DFT results

YCoIrSi2 (#119)
functional: r²SCAN
nearest-neighbour Co–Si distance: 2.34 Å
nearest-neighbour Ir–Si distance: 2.34 Å
nearest-neighbour Y–Si distance: 3.06 Å

Tl3Bi2MnTe6 (#12)
functional: r²SCAN+rVV10
Mn local moment: 4.32 μB